DFT results

With HSE06, we obtain for neutral antisite germanium on the silicon sublattice (Ge_Si) (next to 2 Ge and 2 Si) in ordered Si0.5Ge0.25Sn0.25 (I2_12_12_1, orthorhombic) (32-atom cell, from the pure elements) (remark: doubtful: it includes the strain energy of another functional's geometry) an E_form of -0.05 eV.
Calculations on the (100) surface of YZrAs (P4/nmm) (4.1 Å film) with MS0 yield a WF of 3.38 eV.
Calculations on indium-site cadmium (Cd_In) in AuCuIn2Te4 (I-42m, tetragonal) (1 in 8) with r²SCAN yield a computed E_LUMO − E_HOMO of 0.000 eV.
With BEEF-vdW, we obtain for a (100) slab of MgCu2GeSe4 (I-42m, tetragonal) (5.7 Å film) an electron affinity (EA) of 3.80 eV.
Calculations on a (001) slab of AgBS2 (C2/c, monoclinic) (6.9 Å film) with PBEsol yield a surface energy per unit area of 0.40 J m-2.
With HISS, we obtain for a neutral silver vacancy defect (Vac_Ag) (site 2 of 4) in Ag5Cu3 (Cm, monoclinic) (32-atom cell) an electronic density of states near the Fermi level (within about 0.4 eV) of 0.220 states/eV per atom.
Calculations on a (001) slab of HgPb2Br4 (C2/m, monoclinic) (14.4 Å film) with PBEsol yield a surface energy per unit area of 0.13 J m-2.
Calculations on a (110) slab of Ru4FeGa5 (P4/mmm, tetragonal) (4.2 Å film) with r²SCAN yield a computed energy band gap of 0.00 eV.
With LDA, we obtain for a (110)-oriented slab of Sc2HfGa (about 9 Å thick (on the ordered crystal's own axes)) an electronic density of states near the Fermi level (within about 0.2 eV) of 1.286 states/eV per atom.
With MACE-MPA-0 (machine-learned potential), we obtain for MgEr2 (I4/mmm) a formation energy per atom of -0.03 eV atom⁻¹.
With LDA, we obtain for SbTeBr (P3m1, trigonal) an electron band mass of 0.16 mₑ.
Calculations on neutral antisite cobalt on the nickel sublattice (Co_Ni) (site 1 of 2) in CoPtNi6 (P-6m2, hexagonal) (24-atom cell, from the pure elements) with HSE06 (remark: doubtful: it includes the strain energy of another functional's geometry) yield an E_form of -0.59 eV.